First-principles data

According to r2SCAN meta-GGA, MgSnPAs (R3m) has a density of 3.905 g/cm³, a mean distance to the nearest neighbour of 2.516 Å, a lattice constant a of 4.209 Å, a lattice constant c of 20.70 Å and a mean distance from the Mg site to its 4 nearest neighbours of 2.556 Å.

According to PET-OMat-S (machine-learned potential), D022 TaNi₃ (I4/mmm) (+2.4% (100) biaxial strain, out-of-plane dimension fixed) (remark: without LO-TO splitting) has a highest zone-center phonon frequency of 223 cm⁻¹.

According to DFT (PBEsol), SrGa₂Se₂Te₂ (Cccm) has a volume of 29 Å³ per atom.

According to WC+SOC, RbK2Cl3 (P-3m1) has a calculated smallest direct gap of 4.924 eV.

According to HSEsol, Ge₅SSe₃Te (R3m) has a calculated band gap of 0.5 eV.

According to HSE06+D3, ScBrI₂ (Cm) has a volume of 46 Å³ per atom.

According to MACE-MPA-0 (machine-learned potential), SmGaSe₂ (Pm) has a formation energy of -1.3 eV per atom.

At the PET-OMAD-S (machine-learned potential) level, TiV₂C₂ (R3̄m) shows an elastic constant C44 of 91.68 GPa, a Poisson's ratio (Hill average) of 0.277, a longitudinal speed of sound in a polycrystal of 8.161 km/s, a transverse speed of sound in a polycrystal of 4.531 km/s and an elastic Debye temperature of 690.0 K.

According to GW (G₀W₀@r2SCAN), CuCoS₂ (P2₁/m) has a calculated band gap of 1.0 eV.

According to HSE06 hybrid DFT, Li₃BiSe₄ (Cmmm) has a formation energy of -0.7 eV per atom.

According to PET-OMat-S (machine-learned potential), In2Al3N5 (R-3m) (at 5 GPa) has a mean lattice thermal conductivity at 300 K of 10.53 W/(m K), a lattice thermal conductivity across the c axis at 300 K of 11.95 W/(m K), a lattice thermal conductivity along the c axis at 300 K of 7.675 W/(m K) and a mean lattice thermal conductivity at 300 K with a single isotope of each element of 10.54 W/(m K).

At the PET-OMAD-S (machine-learned potential) level, MgZr₂Rh (P4mm) (remark: without LO-TO splitting) shows a highest zone-center phonon frequency of 280 cm⁻¹.

According to HSE06+D3(BJ), InSnTe₃ (P3̄1m) has a bulk modulus of 34 GPa.

At the rev-vdW-DF2 level, Al₂S₂IBr (Cm) (+3.6% [010]/[100] shear strain) shows a calculated smallest direct gap of 1.687 eV.

According to r2SCAN+rVV10, Sr₄ZnAu (P4/mmm) has a formation energy of -0.2 eV per atom.

At the PET-OMat-S (machine-learned potential) level, Hf₂Mn₃Ga (R3̄m) shows a lowest optical phonon at the zone centre (negative if imaginary) of 120.0 cm⁻¹.